WF6 adsorbed on α-cristobalite SiO2(101) with 4.9 Si-CH3 per nm² (coverage 0.61 per nm², intact) was studied in r2SCAN+rVV10 (remark: not checked against measurements; at best metastable, as a reacted form is lower in r2SCAN+rVV10), where its E_ads (negative for stable adsorption) equals -0.27 eV. Al(C2H5)2Cl adsorbed on Al-terminated γ-TiAl(110) was studied in r2SCAN+rVV10//rev-vdW-DF2 (remark: the same calculation in rev-vdW-DF2 missed its lab check; some starts fell apart, so it may be short-lived; the slab's lower magnetic state isn't used), where its adsorption energy (negative values indicate binding) equals -1.67 eV and its reaction energy to form it from solid aluminum and gaseous CH4, HCl and H2 equals 0.34 eV. Within ωB97M-V//r2SCAN+rVV10, AlCl3 adsorbed on Si(100)-(2×1), with one F on each dimer atom (coverage 0.85 per nm², intact) (remark: not checked against measurements; counts from the monomer, though the vapour can be largely dimers; at best metastable, as a reacted form is lower in r2SCAN+rVV10) is found to have an E_ads (negative for stable adsorption) of -1.16 eV. TaCl5 precursor or reactant on a fluorinated α-Al2O3(0001) surface with 15.3 bridging fluorine atoms per nm² (coverage 0.73 × 10¹⁴ cm⁻², molecular state) was studied in HSE06-D3//r2SCAN+rVV10 (remark: not checked against measurements), where its E_ads (negative for stable adsorption) equals -0.58 eV. butanal adsorbed on amorphous Si3N4 with 4.3 NH2 and 4.3 NH per nm² (coverage 0.86 × 10¹⁴ cm⁻², molecular state) was studied in HSE06-D3//r2SCAN+rVV10 (remark: not checked against measurements; one small patch, and a learned potential made the glass; the surface is metastable, as it has a lower form; at best metastable, as a reacted form is lower in r2SCAN+rVV10), where its E_ads (negative for stable adsorption) equals -0.83 eV. Within r2SCAN+rVV10, tricarbonyl(1,3-cyclohexadiene)ruthenium adsorbed on bare Cu(111) (coverage 1.14 × 10¹⁴ cm⁻², molecular state) (remark: this method missed its lab check; at best metastable, as a reacted form is lower in r2SCAN+rVV10) is found to have an E_ads (negative for stable adsorption) of -1.17 eV. Within rev-vdW-DF2//r2SCAN+rVV10, O2 adsorbed on hydroxylated monoclinic HfO2(-111), with 2.3 terminal OH, 2.3 bridging OH and 2.3 H2O per nm² (coverage 0.76 per nm², intact) (remark: not checked against measurements) is found to have an E_ads (negative for stable adsorption) of -0.16 eV. Within r2SCAN+rVV10//rev-vdW-DF2, CO adsorbed on Mo(110) precovered with 8.9 C per nm² (1.12 nm² cell) (remark: the same calculation in rev-vdW-DF2 missed its lab check on clean surfaces; the surface itself rearranges; the layer rearranges into a higher form than its reference, and a lower one may exist; the layer has a lower arrangement that the search missed; may include a further rebuilding of the surface) is found to have an adsorption energy (negative values indicate binding) of -2.44 eV and a change in adsorption energy relative to the clean surface (positive = weaker binding) of -0.28 eV. Al(NMe2)3 adsorbed on bare cubic TaN(100), distorted (coverage 0.65 × 10¹⁴ cm⁻², molecular state) was studied in r2SCAN+rVV10 (remark: this method missed its lab check; the thin slab distorts; counts from the monomer, though the vapour can be largely dimers; the surface is metastable, as it has a lower form), where its E_ads (negative for stable adsorption) equals -4.11 eV. CH4 on fluorinated wurtzite ZnO(10-10) with 11.9 F/nm² (coverage 0.75 × 10¹⁴ cm⁻², molecular state) was studied in HSE06-D3//r2SCAN+rVV10 (remark: not checked against measurements; the surface is metastable, as it has a lower form), where its E_ads (negative for stable adsorption) equals -0.19 eV. Within vdW-DF2, SiH4 on unpassivated TiN(100) (coverage 0.86 × 10¹⁴ cm⁻², molecular state) (remark: the same calculation in r2SCAN+rVV10 missed its lab check) is found to have an E_ads (negative for stable adsorption) of -0.10 eV. CF2 adsorbed on bare Si0.5Ge0.5(100), with buckled dimers (p(2×2)) (coverage 0.82 per nm², intact) was studied in RPBE-D3//r2SCAN+rVV10 (remark: the same calculation in r2SCAN+rVV10 missed its lab check; one random arrangement of the alloy), where its E_ads (negative for stable adsorption) equals -1.64 eV.